When the RuPdGe$_2$(100) surface (P2$_1$) (14.5 Å thick) is calculated with r2SCAN meta-GGA (remark: doubtful: it includes the strain energy of another functional's geometry), the surface energy is 0.93 J/m2.
When the ordered Ga$_{0.5}$Al$_{0.5}$Sb(010) surface (Pmc2$_1$) (22.5 Å thick) is calculated with SevenNet-l3i5 (machine-learned potential), the surface energy is 0.45 J/m2.
When the FeCoNi(100) surface (C2/m) (5.9 Å thick) is calculated with MACE-MPA-0 (machine-learned potential), the surface energy is 1.89 J/m2.
We ran DFT (PBEsol) on the (100) surface of Mg3H2Cl4 (I4/mmm) (3.6 Å film) and found that its surface energy is 0.29 J/m2.
When the (11-20) surface of BaPbSSe (R3m) (4.5 Å film) is calculated with WC (remark: doubtful: it includes the strain energy of another functional's geometry), the surface energy is 0.42 J/m2.
We ran Stillinger-Weber (force field) on the beta-gallium nitride(110) surface (6.4 Å thick) and found that its surface energy is 2.42 J/m2.
We ran DFT (PBEsol) on the (001) surface of Pt2Ni3Cu (P2/m) (6.2 Å film) (remark: doubtful: it includes the strain energy of another functional's geometry) and found that its surface energy is 2.17 J/m2.
When the (001) surface of Zr2TiC3 (Immm) (4.9 Å film) is calculated with DFT (PBE), the surface energy is 3.24 J/m2.
We ran DFT (PBE) on the (11-20) surface of CrMoCN (P3m1) (5.6 Å film) (remark: doubtful) and found that its surface energy is 2.27 J/m2.
When the Ga$_3$As$_2$Sb(100) surface (I$\bar{4}$m2) (4.1 Å thick) is calculated with DFT (PBEsol), the surface energy is 0.52 J/m2.
We ran PET-OMat-S+D3(BJ) (machine-learned potential) on the Y$_2$Sc$_2$InN$_5$(100) surface (C2/m) (4.7 Å thick) and found that its surface energy is 3.00 J/m2.
When the ordered Mg$_{0.5}$Zn$_{0.5}$O(010) surface (Pmc2$_1$) (16.8 Å thick) is calculated with DFT-LDA (remark: doubtful: it includes the strain energy of another functional's geometry), the surface energy is 1.55 J/m2.
When the FeB-type YPt(010) surface (9.0 Å thick) is calculated with DFT-LDA (remark: doubtful: it includes the strain energy of another functional's geometry), the surface energy is 1.62 J/m2.
When the ordered AlP$_{0.5}$Sb$_{0.5}$(11$\bar{2}$0) surface (P3m1) (14.3 Å thick) is calculated with DFT-LDA (remark: doubtful: it includes the strain energy of another functional's geometry), the surface energy is 0.59 J/m2.
When the (100) surface of TiGeO4 (Imm2) (7.4 Å film) is calculated with PET-OMat-S (machine-learned potential), the surface energy is 0.36 J/m2.
We ran DFT (PBEsol) on the YSc$_2$InN$_4$(100) surface (I$\bar{4}$m2) (4.6 Å thick) and found that its surface energy is 1.00 J/m2.